Q: What does rev-vdW-DF2 give for solid C3H12BN (SMILES [BH3-][N+](C)(C)C) (molecular crystal, SG R3m, 1 f.u./primitive cell) (remark: this method missed its lab check on differences between like compounds; probably too high, as the crystal has no thermal expansion or disorder)?
A: The sublimation entropy at 298 K and 1 bar is 164 J/(mol K).

Task: estimate the rev-vdW-DF2 result for solid C3H9NOSi (SMILES CC(C)=NO[SiH3]) (crystalline molecular solid, P21/c symmetry, primitive-cell Z = 4) (remark: this method missed its lab check on differences between like compounds; probably too high, as the crystal has no thermal expansion or disorder).
Answer: sublimation entropy at 298 K and 1 bar 202 J/(mol K)

Task: estimate the rev-vdW-DF2 result for the sublimation of Mo2Cl10 (molecular crystal, SG P-1, 1 f.u./primitive cell) (remark: this method missed its lab check on differences between like compounds; probably too high, as the crystal has no thermal expansion or disorder; the crystal has an imaginary mode; the crystal's vibrations may need more k-points; the crystal's electronic state is unsure).
Answer: sublimation entropy at 298 K and 1 bar 202 J/(mol K)

Q: What does rev-vdW-DF2 give for solid W(acac)(OMe)3O (crystalline molecular solid, P21/c symmetry, primitive-cell Z = 4) (remark: this method missed its lab check on differences between like compounds; probably too high, as the crystal has no thermal expansion or disorder)?
A: The sublimation entropy at 298 K and 1 bar is 243 J/(mol K).

Q: What does rev-vdW-DF2 give for crystalline Mn(C5H5)(CO)3 (crystalline molecular solid, P21/c symmetry, primitive-cell Z = 4) (remark: this method missed its lab check on differences between like compounds; probably too high, as the crystal has no thermal expansion or disorder; a very soft mode may overstate the entropy and pressure)?
A: The sublimation entropy at 298 K and 1 bar is 190 J/(mol K).

Q: What does rev-vdW-DF2 give for solid C4H11ClSi (SMILES C[Si](C)(C)CCl) (molecular crystal, space group Pna21, 4 formula units per primitive cell) (remark: this method missed its lab check on differences between like compounds; probably too high, as the crystal has no thermal expansion or disorder)?
A: The sublimation entropy at 298 K and 1 bar is 180 J/(mol K).

Q: What does rev-vdW-DF2 give for the sublimation 1/2 Zr2(thd)2(OiPr)6(s) → ZrC20H40O5(g) (molecular crystal, space group P-1, 1 formula unit per primitive cell, an ordered model of a disordered crystal) (remark: this method missed its lab check on differences between like compounds; probably too high, as the crystal has no thermal expansion or disorder; a very soft mode may overstate the entropy and pressure)?
A: The sublimation entropy at 298 K and 1 bar is 346 J/(mol K).

Q: What does rev-vdW-DF2 give for solid Ni(C10H20N3S2)2 (C10H20N3S2 has SMILES CCN(CC)C(=S)N=C([S-])N(CC)CC) (crystalline molecular solid, P-1 symmetry, primitive-cell Z = 2) (remark: this method missed its lab check on differences between like compounds; probably too high, as the crystal has no thermal expansion or disorder; a very soft mode may overstate the entropy and pressure)?
A: The sublimation entropy at 298 K and 1 bar is 314 J/(mol K).

Task: estimate the rev-vdW-DF2 result for solid Cu(C9H15N2)2 (C9H15N2 has SMILES CCN=C(C)C=C1CCC[N-]1) (molecular crystal, space group C2/c, 2 formula units per primitive cell) (remark: this method missed its lab check on differences between like compounds; probably too high, as the crystal has no thermal expansion or disorder).
Answer: sublimation entropy at 298 K and 1 bar 259 J/(mol K)

Q: What does rev-vdW-DF2 give for the sublimation 1/2 Ga2(C2H7N2)2H4(s) → GaC2H9N2(g) (C2H7N2 has SMILES CN(C)[NH-]) (molecular crystal, space group Cc, 2 formula units per primitive cell) (remark: this method missed its lab check on differences between like compounds; probably too high, as the crystal has no thermal expansion or disorder)?
A: The sublimation entropy at 298 K and 1 bar is 208 J/(mol K).

Task: estimate the rev-vdW-DF2 result for crystalline Fe(PH3)(CO)4 (molecular crystal, space group Cc, 2 formula units per primitive cell) (remark: this method missed its lab check on differences between like compounds; probably too high, as the crystal has no thermal expansion or disorder).
Answer: sublimation entropy at 298 K and 1 bar 201 J/(mol K)

Task: estimate the rev-vdW-DF2 result for the sublimation of Al2I6 (crystalline molecular solid, P21/c symmetry, primitive-cell Z = 2) (remark: this method missed its lab check on differences between like compounds; probably too high, as the crystal has no thermal expansion or disorder; a very soft mode may overstate the entropy and pressure).
Answer: sublimation entropy at 298 K and 1 bar 216 J/(mol K)